First-principles data

Crystal  Case  Method  Remark  Result
amorphous gallium-zinc oxide (2:1 Ga:Zn)  Ga atom (bonded to 5 O; 3.15 Å from the defect) at an O vacancy holding two H (charge +2; as one H on metal and a hydroxyl; the missing O was bonded to 2 Ga and 2 Zn; nearest metals Ga at 1.7 Å, Ga at 2.3 Å, Zn at 2.4 Å, Zn at 2.5 Å and Ga at 3.5 Å)  HSE06 on r2SCAN geometries  such values missed their lab check; a learned potential made the glass  ⁷¹Ga quadrupole coupling constant (C_Q) 16.4 MHz
amorphous gallium-zinc oxide (5:1 Ga:Zn)  Ga atom (bonded to 4 O at 1.83 to 1.90 Å) (the 3rd highest in coupling of 3 such), no defects, quench #7  r2SCAN with semicore states  such values missed their lab check; a learned potential made the glass  ⁷¹Ga quadrupole coupling constant (C_Q) -20.1 MHz
amorphous indium-gallium oxide (1:5 In:Ga)  Ga atom (bonded to 4 O at 1.81 to 1.89 Å), no defects, quench #6  r2SCAN with semicore states  such values missed their lab check; a learned potential made the glass  ⁷¹Ga quadrupole coupling constant (C_Q) -17.3 MHz
amorphous In-Ga oxide (In:Ga = 2:1)  Ga atom (bonded to 5 O at 1.84 to 2.16 Å), defect-free, quenched sample 6  LAK on r2SCAN geometries  such values missed their lab check; a learned potential made the glass  ⁷¹Ga quadrupole coupling constant (C_Q) 17.5 MHz
amorphous indium-gallium oxide (1:2 In:Ga)  Ga atom (bonded to 4 O; 3.43 Å from the defect) at an O vacancy (charge 0; the missing O was bonded to 3 Ga; nearest metals Ga at 1.6 Å, Ga at 2.0 Å, Ga at 2.1 Å, In at 3.3 Å and Ga at 3.4 Å)  HSE06 on r2SCAN geometries  such values missed their lab check; a learned potential made the glass; includes a lasting rearrangement of the glass  ⁷¹Ga quadrupole coupling constant (C_Q) 20.5 MHz
amorphous InGaZnO_x (In/Ga/Zn molar ratio 1/4/1)  Ga atom (bonded to 4 O; 3.57 Å from the defect) at an O vacancy (charge +2; the missing O was bonded to 1 In, 2 Ga and 1 Zn; nearest metals Ga at 1.9 Å, Zn at 2.2 Å, In at 2.3 Å, Ga at 2.4 Å and Ga at 3.5 Å)  r²SCAN  such values missed their lab check; a learned potential made the glass; includes a lasting rearrangement of the glass  ⁷¹Ga quadrupole coupling constant (C_Q) 14.3 MHz; asymmetry parameter of the nuclear quadrupole interaction 0.22
amorphous Ga2O3  Ga atom (bonded to 4 O at 1.82 to 1.87 Å) (the higher in coupling of 2 such), defect-free, quenched sample 5  LAK on r2SCAN geometries  such values missed their lab check; a learned potential made the glass  ⁷¹Ga quadrupole coupling constant (C_Q) 26.0 MHz
amorphous gallium-zinc oxide (1:1 Ga:Zn)  Ga atom (bonded to 4 O; 3.98 Å from the defect) at interstitial H (charge +1; as a hydroxyl; nearest metals Zn at 2.4 Å, Ga at 2.4 Å, Zn at 2.4 Å, Ga at 2.6 Å and Zn at 3.0 Å)  r²SCAN  such values missed their lab check; a learned potential made the glass  ⁷¹Ga quadrupole coupling constant (C_Q) -18.4 MHz; asymmetry parameter of the nuclear quadrupole interaction 0.71
amorphous InGaZnO_x (In/Ga/Zn molar ratio 1/3/6)  Ga atom (bonded to 4 O; 2.69 Å from the defect) at an O vacancy (charge +2; the missing O was bonded to 2 Ga and 1 Zn; nearest metals Ga at 1.8 Å, Zn at 1.9 Å, Ga at 2.7 Å, In at 3.1 Å and Zn at 3.1 Å)  r²SCAN  such values missed their lab check; a learned potential made the glass  ⁷¹Ga quadrupole coupling constant (C_Q) -10.7 MHz; asymmetry parameter of the nuclear quadrupole interaction 0.87
amorphous gallium-zinc oxide (1:2 Ga:Zn)  Ga atom (bonded to 4 O at 1.83 to 1.88 Å) (the higher in coupling of 2 such), no defects, quench #6  r2SCAN with semicore states  such values missed their lab check; a learned potential made the glass; the sign means little, as η is near 1  ⁷¹Ga quadrupole coupling constant (C_Q) 13.3 MHz
amorphous InGaZnO_x (In/Ga/Zn molar ratio 2/3/1)  Ga atom (bonded to 5 O; 3.06 Å from the defect) at an O vacancy holding two H (charge 0; as two H on metals; the missing O was bonded to 1 In and 2 Ga; nearest metals In at 1.9 Å, Ga at 2.0 Å, Ga at 2.5 Å, Ga at 3.2 Å and Ga at 3.6 Å)  HSE06 on r2SCAN geometries  such values missed their lab check; a learned potential made the glass; includes a lasting rearrangement of the glass  ⁷¹Ga quadrupole coupling constant (C_Q) 11.3 MHz
amorphous InGaZnO_x (In/Ga/Zn molar ratio 1/2/1)  Ga atom (with a share of the trapped electrons; neighbours O at 1.88, 1.89 and 1.93 Å; nearest metal Zn at 2.51 Å; 1.76 Å from the defect) at an O vacancy (charge 0; the missing O was bonded to 2 In and 1 Ga; nearest metals Zn at 1.5 Å, Ga at 1.8 Å, In at 2.2 Å, In at 2.4 Å and In at 3.7 Å)  HSE06 on r2SCAN geometries  such values missed their lab check; a learned potential made the glass  ⁷¹Ga quadrupole coupling constant (C_Q) 16.4 MHz; asymmetry parameter of the nuclear quadrupole interaction 0.63
amorphous indium-gallium oxide (1:1 In:Ga)  Ga atom (bonded to 4 O; 3.96 Å from the defect) at an O vacancy holding one H (charge +1; as H on metal; the missing O was bonded to 1 In and 2 Ga; nearest metals Ga at 1.6 Å, In at 2.2 Å, Ga at 2.8 Å, In at 3.4 Å and Ga at 3.6 Å)  HSE06 on r2SCAN geometries  such values missed their lab check; a learned potential made the glass; includes a lasting rearrangement of the glass  ⁷¹Ga quadrupole coupling constant (C_Q) -12.4 MHz